Zr6PtSi2 [P-62m] by optB88-vdW -> enthalpy of formation -0.70 eV atom⁻¹
Ag3ZrF7 [Cm] by DFT-PBEsol -> enthalpy of formation -2.18 eV atom⁻¹
NbRh2Al3 [P4/mmm] by optPBE-vdW -> enthalpy of formation -0.81 eV atom⁻¹
CuMg2GaS4 [I-4] by DFT-HSE06 -> enthalpy of formation -1.14 eV atom⁻¹
SbScS2Te [Cm] by SevenNet-l3i5+D3(BJ) (machine-learned potential) -> enthalpy of formation -1.03 eV atom⁻¹
stannite Ag2CdSnSe4 by DFT-HSE06 (remark: doubtful: it includes the strain energy of another functional's geometry) -> enthalpy of formation -0.45 eV atom⁻¹; vs experimental value: Ag2CdSnSe4 (orthorhombic, Cmc21): formation enthalpy -300.8 kJ/mol (298 K, EMF)
LaY2Cu [P4/mmm] by DFT-PBEsol -> enthalpy of formation -0.08 eV atom⁻¹
ordered Mg0.5Hg0.5O [R-3m] by DFT (LDA) (remark: doubtful: it includes the strain energy of another functional's geometry) -> enthalpy of formation -1.80 eV atom⁻¹
MnAsS4 [C2/m] by MS-PBEl (remark: doubtful: it includes the strain energy of another functional's geometry) -> enthalpy of formation -0.28 eV atom⁻¹
ordered Pd5Zn0.5Cd0.5 [C2/m] by DFT-PBEsol -> enthalpy of formation -0.20 eV atom⁻¹
ZrSi2O6 [C2/m] by DFT-PBEsol -> enthalpy of formation -2.98 eV atom⁻¹
BaPtTe [P-6m2] by DFT-r2SCAN -> enthalpy of formation -1.30 eV atom⁻¹
SrYGa [P4/nmm] by DFT-r2SCAN -> enthalpy of formation -0.45 eV atom⁻¹
Mg2LiCuV2O8 [Amm2] by DFT-r2SCAN -> enthalpy of formation -2.51 eV atom⁻¹
BaAuGaGe2 [I-4m2] by r²SCAN+SOC -> enthalpy of formation -0.49 eV atom⁻¹
Li2ZnSnSeTe3 [Cm] by MACE-MPA-0 (machine-learned potential) -> enthalpy of formation -0.64 eV atom⁻¹
NbAu3 [Pmmn] by PET-OMat-S (machine-learned potential) -> enthalpy of formation -0.08 eV atom⁻¹
Ti2GeC [R3m] by LAK (remark: doubtful: it includes the strain energy of another functional's geometry) -> enthalpy of formation -0.75 eV atom⁻¹
BaPdO3 [Pm-3m] by OFR2 -> enthalpy of formation -1.48 eV atom⁻¹
Na2SrPbI6 [R3] by DFT-r2SCAN -> enthalpy of formation -1.53 eV atom⁻¹
CaSn2Te3 [P-3m1] by r²SCAN+SOC -> enthalpy of formation -0.77 eV atom⁻¹
Zr3In [P63/mmc] by DFT-HSE06 -> enthalpy of formation -0.26 eV atom⁻¹
ZrSi [Fm-3m] by DFT-PBEsol -> enthalpy of formation -0.75 eV atom⁻¹; vs experimental value: ZrSi (FeB type, Pnma): formation enthalpy -37 kcal/mol (298 K)
SrGeF6 [R-3m] by DFT-PBEsol -> enthalpy of formation -3.07 eV atom⁻¹
Co3Pt6NiPd2 [P-1] by DFT-r2SCAN -> enthalpy of formation -0.09 eV atom⁻¹
NbIrIn [P-62m] by PET-OMat-S (machine-learned potential) -> enthalpy of formation -0.24 eV atom⁻¹
TaTiCN [P-6m2] by DFT-r2SCAN -> enthalpy of formation -0.89 eV atom⁻¹
MgTa2Se6 [Imm2] by MACE-MPA-0 (machine-learned potential) -> enthalpy of formation -0.59 eV atom⁻¹
Ti4Zr4Bi3Sb [Amm2] by PET-OMat-S (machine-learned potential) -> enthalpy of formation -0.23 eV atom⁻¹
SrSF [C2/m] by DFT (LDA) -> enthalpy of formation -2.88 eV atom⁻¹
Cs2K2BeBi2 [R-3m] by PET-MAD-S 1.6 (machine-learned potential) -> enthalpy of formation -0.41 eV atom⁻¹
La3ScO6 [R-3] by DFT-PBEsol -> enthalpy of formation -3.50 eV atom⁻¹